rev-vdW-DF2 gives the Si-terminated CoSi2(111) slab with Pd substituted at one Si site 4.5 Å below the surface a height of Pd relative to the top atomic plane of the clean surface of -4.51 Å, a Pd displacement from the ideal lattice site of 0.03 Å, a shortest Pd–Co distance of 2.38 Å, a shortest Pd–Si distance of 2.69 Å, a Bader charge of the palladium atom of -0.35 e and a max. host atom displacement of 0.10 Å.